compound & symmetry & theory & remark & E_form [eV atom⁻¹] \\
\hline
SrCu2O2 (strontium copper oxide) & I41/amd & r2SCAN meta-GGA & - & -1.55 \\
LaIrPdGa2 intermetallic & P4/nmm & MS0 & doubtful: it includes the strain energy of another functional's geometry & -0.83 \\